L12 TaRh3 (space group Pm-3m), +6.75% shear strain between [110] and [001] by r2SCAN -> softest optical mode frequency at q = 0 (negative if unstable) 95.18 1/cm
HOF (space group P212121) by HSE06+D3 -> softest optical mode frequency at q = 0 (negative if unstable) 63.64 1/cm